First-principles data

a-SiO2 terminated by OH at an areal density of 4.1 nm⁻², band of the O-H stretch of OH bonded to Si (one mode per cell) at the reacting site after the step (O)2Hf(NEtMe)2* + H2O → (O)2Hf(NEtMe)(OH)* + HNEtMe (earlier: Hf(NEtMe)4 binds at O-H and loses NEtMe as HNEtMe, then the grafted group loses NEtMe as HNEtMe to another O-H), 1.5 nm² surface cell / PBEsol (remark: such values missed their lab check in r2SCAN+rVV10; one small patch, and a learned potential made the glass; the product may have lower forms) / harmonic wavenumber: 3709 cm-1